r²SCAN predicts that monoclinic Hf5YN6 (C2/m) has an avg. Bader charge (Y) of 1.76 e, an avg. Bader charge (Hf) of 2.06 e and an avg. Bader charge (N) of -2.01 e.
r²SCAN gives hexagonal Al3PtNiCoZr3 (P-6) an avg. Bader charge (Zr) of 1.55 e, an avg. Bader charge (Co) of -1.99 e, an avg. Bader charge (Ni) of -3.01 e, an avg. Bader charge (Pt) of -2.82 e and an avg. Bader charge (Al) of 1.06 e.
r²SCAN gives orthorhombic SnB4S7 (Pmn21) an avg. Bader charge (Sn) of 1.12 e, an avg. Bader charge (B) of 1.61 e and an avg. Bader charge (S) of -1.08 e.
r2SCAN+U gives tetragonal Mn2Ca3Si3O12 (I41/a) an avg. Bader charge (Ca) of 1.62 e, an avg. Bader charge (Mn) of 1.91 e, an avg. Bader charge (Si) of 3.30 e and an avg. Bader charge (O) of -1.55 e.
r²SCAN gives monoclinic CuCeSe2 (P21/c) an avg. Bader charge (Ce) of 1.79 e, an avg. Bader charge (Cu) of 0.34 e and an avg. Bader charge (Se) of -1.07 e.
r²SCAN predicts that CaHg2CdF8 (I-4m2) has an avg. Bader charge (Ca) of 1.70 e, an avg. Bader charge (Hg) of 1.37 e, an avg. Bader charge (Cd) of 1.54 e and an avg. Bader charge (F) of -0.75 e.
r²SCAN predicts that tetragonal Mg2Cs3H7 (I4/mmm) has an avg. Bader charge (Cs) of 0.74 e, an avg. Bader charge (Mg) of 1.65 e and an avg. Bader charge (H) of -0.79 e.
r²SCAN predicts that orthorhombic NiMnP (Pnma) has an avg. Bader charge (Mn) of 0.91 e, an avg. Bader charge (Ni) of -0.01 e and an avg. Bader charge (P) of -0.90 e.
r²SCAN gives triclinic Nb7Ta4 (P-1) an avg. Bader charge (Ta) of -0.14 e and an avg. Bader charge (Nb) of 0.08 e.
r²SCAN predicts that Mg6MnN5 (P63/mcm) has an avg. Bader charge (Mg) of 1.68 e, an avg. Bader charge (Mn) of 0.69 e and an avg. Bader charge (N) of -2.16 e.
r²SCAN gives orthorhombic PdNiMo (Imm2) an avg. Bader charge (Mo) of 0.75 e, an avg. Bader charge (Ni) of -0.20 e and an avg. Bader charge (Pd) of -0.55 e.
r2SCAN+rVV10 predicts that α-ZnK2Br4 has an avg. Bader charge (K) of 0.86 e, an avg. Bader charge (Zn) of 1.00 e and an avg. Bader charge (Br) of -0.68 e.
r²SCAN predicts that ScNiP2 (P4/nmm) has an avg. Bader charge (Sc) of 1.63 e, an avg. Bader charge (Ni) of 0.03 e and an avg. Bader charge (P) of -0.83 e.
r²SCAN predicts that orthorhombic CuPtSr2 (Amm2) has an avg. Bader charge (Sr) of 1.30 e, an avg. Bader charge (Pt) of -1.74 e and an avg. Bader charge (Cu) of -0.86 e.
r2SCAN+rVV10 gives triclinic SeF (P1) an avg. Bader charge (Se) of 0.64 e and an avg. Bader charge (F) of -0.64 e.
r2SCAN+rVV10 gives HgZrI4 (C2/c) an avg. Bader charge (Hg) of 0.01 e, an avg. Bader charge (Zr) of 1.98 e and an avg. Bader charge (I) of -0.50 e.
r2SCAN+rVV10 predicts that BaPtAs2 (Cm) has an avg. Bader charge (Ba) of 1.33 e, an avg. Bader charge (Pt) of -0.62 e and an avg. Bader charge (As) of -0.36 e.
r²SCAN predicts that Sr4Au3Zn (Pmm2) has an avg. Bader charge (Sr) of 1.32 e, an avg. Bader charge (Au) of -1.47 e and an avg. Bader charge (Zn) of -0.87 e.
r²SCAN predicts that orthorhombic Ni9La2Ge (Cmmm) has an avg. Bader charge (La) of 1.43 e, an avg. Bader charge (Ni) of -0.29 e and an avg. Bader charge (Ge) of -0.26 e.
r²SCAN predicts that tetragonal In2Mg2Ac (I4/mmm) has an avg. Bader charge (Ac) of 1.56 e, an avg. Bader charge (Mg) of 1.36 e and an avg. Bader charge (In) of -2.14 e.
r²SCAN gives tetragonal CoBa3ON2 (P4/mmm) an avg. Bader charge (Ba) of 1.41 e, an avg. Bader charge (Co) of 0.43 e, an avg. Bader charge (O) of -1.48 e and an avg. Bader charge (N) of -1.59 e.
r²SCAN gives trigonal TaZrC (P3m1) an avg. Bader charge (Zr) of 1.42 e, an avg. Bader charge (Ta) of 0.63 e and an avg. Bader charge (C) of -2.05 e.
r2SCAN+rVV10 predicts that monoclinic AlCsP2Se3S4 (C2) has an avg. Bader charge (Cs) of 0.84 e, an avg. Bader charge (Al) of 2.32 e, an avg. Bader charge (P) of 1.11 e, an avg. Bader charge (Se) of -0.51 e and an avg. Bader charge (S) of -0.96 e.
r²SCAN predicts that monoclinic Zn2AgPd (P2/m) has an avg. Bader charge (Pd) of -0.52 e, an avg. Bader charge (Ag) of -0.26 e and an avg. Bader charge (Zn) of 0.39 e.
r²SCAN gives orthorhombic Sn4IrRhCa2 (Amm2) an avg. Bader charge (Ca) of 1.38 e, an avg. Bader charge (Rh) of -1.19 e, an avg. Bader charge (Ir) of -1.56 e and an avg. Bader charge (Sn) of 0.00 e.
r²SCAN predicts that tetragonal GaZn2Ni3 (P4/mmm) has an avg. Bader charge (Ni) of -0.27 e, an avg. Bader charge (Zn) of 0.24 e and an avg. Bader charge (Ga) of 0.34 e.
r²SCAN predicts that trigonal ordered LaNi2Ga0.5Al0.5 (P-3m1) has an avg. Bader charge (La) of 1.39 e, an avg. Bader charge (Ni) of -1.00 e, an avg. Bader charge (Ga) of -0.15 e and an avg. Bader charge (Al) of 1.35 e.
r2SCAN+rVV10 gives monoclinic Ce3SrS6 (P21/m) an avg. Bader charge (Sr) of 1.57 e, an avg. Bader charge (Ce) of 1.94 e and an avg. Bader charge (S) of -1.23 e.
r²SCAN gives Pd2AuGa2 (P4/mbm) an avg. Bader charge (Pd) of -0.43 e, an avg. Bader charge (Au) of -0.33 e and an avg. Bader charge (Ga) of 0.60 e.
r²SCAN predicts that tetragonal AgCu4Y5 (P4/mmm) has an avg. Bader charge (Y) of 1.52 e, an avg. Bader charge (Cu) of -1.53 e and an avg. Bader charge (Ag) of -1.48 e.
r²SCAN gives tetragonal Al3CuMn2 (P4/mmm) an avg. Bader charge (Mn) of -0.52 e, an avg. Bader charge (Cu) of -1.34 e and an avg. Bader charge (Al) of 0.80 e.
r²SCAN gives LiGaO2 (Pna21) an avg. Bader charge (Li) of 0.90 e, an avg. Bader charge (Ga) of 1.91 e and an avg. Bader charge (O) of -1.40 e.